Simulation summary

Formula	Symmetry	System	Theory	Remark	E_surf [J/m^2]
ZrCuGe	Pnma	(001) surface, 11.0 Å film	PET-OMat-S (machine-learned potential)	-	1.79
BaSr8Ca4	I4/m, no. 87	(100) slab, 14.8 Å thick layer	optB88-vdW	doubtful: it includes the strain energy of another functional's geometry	0.47
IrRhZnAl	F-43m	(110) surface, 8.4 Å film	r2SCAN	-	2.23
scheelite-type cesium pertechnetate	I41/a, no. 88	(001) slab, 3.5 Å thick layer	r2SCAN	-	0.15
Au3Cu	P63/mmc, no. 194	(0001) slab, 11.7 Å thick layer	r2SCAN+SOC	doubtful: it includes the strain energy of another functional's geometry	0.95
OsSbTe	P21/c, no. 14	(010) slab, 9.8 Å thick layer	LDA	doubtful: it includes the strain energy of another functional's geometry	1.33
SrZn2	P63/mmc, no. 194	(10-10) slab, 10.0 Å thick layer	r2SCAN	doubtful: it includes the strain energy of another functional's geometry	0.54
Co2B (dicobalt boride)	I4/mcm, no. 140	(100) slab, 7.4 Å thick layer	CHGNet 0.3.0 (machine-learned potential)	-	2.14